Simulation summary

compound, space group, system, functional, workfunction [eV], experiment
(101)-oriented SmNiSi₃ surface, Cmmm, without spin polarization, r2SCAN, 3.84, -
(202̄1)-oriented Zr₄GaC₂ surface, P6₃/mmc, -, r2SCAN, 3.24, -
(211)-oriented Nb₃Sb surface, Pm3̄n, -, r2SCAN, 3.80, -
Fe3Co2Ga3, R3m, (11-20) surface, r2SCAN, 4.62, -
(110)-oriented CuAuSn surface, I4/mmm, -, r2SCAN, 4.48, -
Sc3Ag4Al4, Immm, (100) surface, LDA, 3.79, -
(112)-oriented LaCoAsH surface, P4/nmm, -, r2SCAN, 3.26, -
La2Rh3Cu, R-3m, (11-23) surface, r2SCAN, 3.07, -
Nb14S5, Pnma, (103) surface, r²SCAN+rVV10, 3.85, -
(010)-oriented Cu₂PdTe₆ surface, P2₁/c, -, r²SCAN+rVV10, 4.83, -
(211)-oriented CuPdS₂ surface, Pmna, -, r2SCAN, 5.44, -
(110)-oriented Nb₃Ga₂ surface, P4/mbm, -, r2SCAN, 4.31, -
(310)-oriented body-centered cubic K surface, -, -, r2SCAN, 2.22, K (Im-3m): work function = 2.3 eV (approximate)
(101̄0)-oriented Zr₅Si₃N surface, P6₃/mcm, -, r2SCAN, 4.30, -
(201)-oriented Sc₂Au surface, Pnma, -, PBEsol, 3.44, -
(001)-oriented Hf₂SnSb₃ surface, P4̄m2, -, r²SCAN+rVV10, 4.97, -